CoPt2Ni4 [R3m, rhombohedral]
functional: SevenNet-l3i5 (machine-learned potential)
formation energy from the elements: 0.05 eV per atom

CoIn5 [I4/mcm]
functional: DFT-r2SCAN
remark: doubtful: it includes the strain energy of another functional's geometry
formation energy from the elements: 0.05 eV per atom

Rb4K4Ag4As3P [Cm]
functional: DFT-PBEsol
formation energy from the elements: -0.35 eV per atom

Ba2CdAs2 [Ibam, orthorhombic]
functional: PET-OMat-S (machine-learned potential)
formation energy from the elements: -0.89 eV per atom

NiNb2S6 [C2/m, monoclinic], 2D sheet, 1 layer
functional: r2SCAN+rVV10
formation energy from the elements: -0.98 eV per atom

V5Ir [Cmmm, orthorhombic]
functional: DFT (LDA)
remark: doubtful: it includes the strain energy of another functional's geometry
formation energy from the elements: -0.31 eV per atom

tricopper silicide (Cu3Si) [P6_3/mmc, hexagonal]
functional: BEEF-vdW
remark: doubtful: it includes the strain energy of another functional's geometry
formation energy from the elements: -0.01 eV per atom
experimental value: Cu3Si (phase not stated): formation enthalpy -13.6 kJ/mol

BaCaTe4 [P4/nbm, tetragonal]
functional: r2SCAN+D3(BJ)-ATM
formation energy from the elements: -1.34 eV per atom

Zr2PdS6 [P-1, triclinic]
functional: MS1
remark: doubtful: it includes the strain energy of another functional's geometry
formation energy from the elements: -1.08 eV per atom

TiVWFe9 [R3m, rhombohedral]
functional: PET-OMat-S (machine-learned potential)
formation energy from the elements: -0.02 eV per atom

Hf2Cu2SnSiAsP [I2_12_12_1, orthorhombic]
functional: DFT-HSE06
remark: doubtful: it includes the strain energy of another functional's geometry
formation energy from the elements: -0.55 eV per atom

Fe13Ir3 [P4/mmm, tetragonal]
functional: r2SCAN+rVV10
formation energy from the elements: -0.13 eV per atom

PtAg [R-3m, rhombohedral]
functional: TM
remark: doubtful: it includes the strain energy of another functional's geometry
formation energy from the elements: -0.01 eV per atom

Au2Cu8Ge [C2/m, monoclinic]
functional: MACE-MPA-0 (machine-learned potential)
formation energy from the elements: 0.03 eV per atom

V3Cr [P4/mmm]
functional: PET-OMat-S (machine-learned potential)
formation energy from the elements: -0.04 eV per atom

Fr2TaOCl5 [I4mm, tetragonal]
functional: DFT-PBEsol
formation energy from the elements: -1.94 eV per atom

Sr2CrReO6 [Fm-3m]
functional: DFT-r2SCAN
remark: doubtful: it includes the strain energy of another functional's geometry
formation energy from the elements: -2.59 eV per atom

Ta3NbMo2 [P4/mmm, tetragonal]
functional: DFT-PBEsol
formation energy from the elements: -0.13 eV per atom

Sc2AsTe [P6_3/mmc, hexagonal]
functional: DFT (LDA)
remark: doubtful: it includes the strain energy of another functional's geometry
formation energy from the elements: -1.47 eV per atom

CaCoMnGe2 [I-4m2, tetragonal]
functional: PET-OMat-S (machine-learned potential)
formation energy from the elements: -0.40 eV per atom

HfZrSnS6 [R3, rhombohedral], 2D sheet, 1 layer
functional: SevenNet-l3i5+D3(BJ) (machine-learned potential)
formation energy from the elements: -1.17 eV per atom

Hf5VRu4 [P4/mmm, tetragonal]
functional: DFT-HSE06
remark: not the ground state; doubtful: it includes the strain energy of another functional's geometry
formation energy from the elements: -0.76 eV per atom

AlB2-type HfB2 [P6/mmm]
functional: DFT-HSE06
remark: doubtful: it includes the strain energy of another functional's geometry
formation energy from the elements: -1.09 eV per atom
experimental value: formation enthalpy -334.7 kJ/mol (hexagonal, 298 K)

Pb5STe4 [C2/m, monoclinic]
functional: PET-MAD-S 1.6 (machine-learned potential)
formation energy from the elements: -0.54 eV per atom

Zr2ScRhCu2Al3 [Amm2, orthorhombic]
functional: vdW-DF3-opt1
remark: doubtful: it includes the strain energy of another functional's geometry
formation energy from the elements: -0.61 eV per atom

CsRbHCl [R3m, rhombohedral]
functional: r2SCAN+D3(BJ)
remark: doubtful: it includes the strain energy of another functional's geometry
formation energy from the elements: -1.28 eV per atom

Si3CSn2 [Cm, monoclinic]
functional: DFT-PBEsol
formation energy from the elements: 0.26 eV per atom

TiNbSb [P4/nmm]
functional: PET-OMat-S (machine-learned potential)
formation energy from the elements: -0.29 eV per atom

Ta3NbW4 [Pmmm]
functional: r2SCAN+SOC
formation energy from the elements: -0.07 eV per atom

α-anhydrous magnesium chloride, 2D sheet, 1 layer
functional: PET-OMat-S+D3(BJ) (machine-learned potential)
formation energy from the elements: -2.11 eV per atom

Gd4RhIn [F-43m, cubic]
functional: DFT-r2SCAN
formation energy from the elements: -0.54 eV per atom

HfIrIn [P-62m, hexagonal]
functional: DFT-r2SCAN
formation energy from the elements: -0.69 eV per atom